First-principles data

formula & system & functional & remark & result \\
\hline
interstitial H in non-crystalline Sn-Zn oxide of metal ratio Sn:Zn = 1:2 & q = 0, d(H–Zn) = 1.73 Å, 1.73 Å, d_min(H···O) = 2.40 Å & r2SCAN & a learned potential made the glass & net atomic charge of H from Bader analysis -0.21 e \\
added hydrogen atom in amorphous W36Si14N50 & in one cell, at the most stable site, with nearby atoms N 1.03, Si 2.23, W 2.63 Å away & r2SCAN & a learned potential made the glass & AIM charge of H 0.45 e; estimated partial volume per H atom 1.0 Å^3; largest shift in a host atom's position (one nitrogen atom) 0.26 Å \\